Calculated properties

When cubic YSe (yttrium monoselenide) (F-43m, #216) is calculated with BLYP, the enthalpy of formation is -1.50 eV/atom.